[Cd(C2H8N2)2(H2O)2]2+ (solvent: water) (distorted octahedral, singlet, ligand bound by 4 amine N; ligand, in any protonation state: ethylenediamine) was studied in B3LYP-D4/C-PCM with no outer waters, where its minimum Cd–N_amine distance equals 2.336 angstrom, its longest Cd–N(amine) distance of the ligand equals 2.370 angstrom and its Cd–OH2 bond length equals 2.503 angstrom.